When the Mössbauer hyperfine parameters of 119Sn in As4Cd2SiSn (space group #82) is calculated with r²SCAN+rVV10, the isomer shift against CaSnO3 or SnO2 (Sn) is 1.81 mm/s, the quadrupole splitting (Sn) is 0.05 mm/s, the field gradient Vzz (Sn) is -0.66 ×10²¹ V/m² and the field gradient's asymmetry (Sn) is 0.00.

When the Mössbauer hyperfine parameters of 119Sn in Ni2SnTi (space group #194) is calculated with r2SCAN, the isomer shift against CaSnO3 or SnO2 (Sn) is 1.45 mm/s, the quadrupole splitting (Sn) is -1.82 mm/s, the field gradient Vzz (Sn) is 22.0 ×10²¹ V/m² and the field gradient's asymmetry (Sn) is 0.00.

We ran r2SCAN on the Mössbauer hyperfine parameters of 119Sn in PdRuSnZn (space group #47) and found that its isomer shift against CaSnO3 or SnO2 (Sn) is 1.34 mm/s, its quadrupole splitting (Sn) is 1.11 mm/s, its field gradient Vzz (Sn) is -12.6 ×10²¹ V/m² and its field gradient's asymmetry (Sn) is 0.61.

When the Mössbauer hyperfine parameters of 119Sn in PdSnSr (space group #14) is calculated with r2SCAN, the isomer shift against CaSnO3 or SnO2 (Sn) is 1.87 mm/s, the quadrupole splitting (Sn) is 1.34 mm/s, the field gradient Vzz (Sn) is -14.1 ×10²¹ V/m² and the field gradient's asymmetry (Sn) is 0.96.

We ran r2SCAN on the 119Sn Mössbauer spectrum of SrSn2F11 (space group Cmmm) and found that its isomer shift against CaSnO3 or SnO2 (Sn) is -0.27 mm/s, its quadrupole splitting (Sn) is -1.61 mm/s, its field gradient Vzz (Sn) is 19.4 ×10²¹ V/m² and its field gradient's asymmetry (Sn) is 0.09.

We ran r2SCAN on the Mössbauer hyperfine parameters of 119Sn in Al3Ca2Sn (space group #166) and found that its isomer shift against CaSnO3 or SnO2 (Sn) is 1.89 mm/s, its quadrupole splitting (Sn) is -1.08 mm/s, its field gradient Vzz (Sn) is 13.0 ×10²¹ V/m² and its field gradient's asymmetry (Sn) is 0.00.

When the Mössbauer hyperfine parameters of 119Sn in CuS4Sn2Tl (space group #63) is calculated with r2SCAN, the isomer shift against CaSnO3 or SnO2 (Sn) is 2.68 mm/s, the quadrupole splitting (Sn) is -0.28 mm/s, the field gradient Vzz (Sn) is 3.21 ×10²¹ V/m² and the field gradient's asymmetry (Sn) is 0.46.

When the Mössbauer hyperfine parameters of 119Sn in B2Co5Sc2Sn (space group #127) is calculated with r2SCAN, the isomer shift against CaSnO3 or SnO2 (Sn) is 1.33 mm/s, the quadrupole splitting (Sn) is -1.01 mm/s, the field gradient Vzz (Sn) is 12.1 ×10²¹ V/m² and the field gradient's asymmetry (Sn) is 0.00.

We ran r2SCAN on the Mössbauer hyperfine parameters of 119Sn in CuSn3Ti5 (space group #193) and found that its isomer shift against CaSnO3 or SnO2 (Sn) is 1.69 mm/s, its quadrupole splitting (Sn) is -0.79 mm/s, its field gradient Vzz (Sn) is 8.51 ×10²¹ V/m² and its field gradient's asymmetry (Sn) is 0.85.

When the 119Sn Mössbauer spectrum of CaMgAu4Sn2 (space group R-3m) is calculated with r2SCAN, the isomer shift against CaSnO3 or SnO2 (Sn) is 2.14 mm/s, the quadrupole splitting (Sn) is -0.59 mm/s, the field gradient Vzz (Sn) is 7.16 ×10²¹ V/m² and the field gradient's asymmetry (Sn) is 0.00.

We ran r2SCAN on the Mössbauer hyperfine parameters of 119Sn in Co4SnTi3 (space group #123) and found that its isomer shift against CaSnO3 or SnO2 (Sn) is 1.23 mm/s, its quadrupole splitting (Sn) is -0.17 mm/s, its field gradient Vzz (Sn) is 2.09 ×10²¹ V/m² and its field gradient's asymmetry (Sn) is 0.00.

We ran r2SCAN on the 119Sn Mössbauer spectrum of Sr4SnBi (space group P4/mmm) and found that its isomer shift against CaSnO3 or SnO2 (Sn) is 1.80 mm/s, its quadrupole splitting (Sn) is -0.08 mm/s, its field gradient Vzz (Sn) is 0.98 ×10²¹ V/m² and its field gradient's asymmetry (Sn) is 0.00.